Computed values

ordered Cd0.5Zn0.5O (space group R3m), neutral O monovacancy (next to 1 Cd and 3 Zn), supercell size: 28 atoms, reference: pure elements by DFT-PBEsol -> defect formation enthalpy ΔHf 3.4 eV
ordered Sc0.5In0.5N (space group P2/m), neutral Sc on the In site (site 2 of 2), supercell size: 24 atoms, reference: pure elements by MACE-MPA-0 (machine-learned potential) -> defect formation enthalpy ΔHf -4.6 eV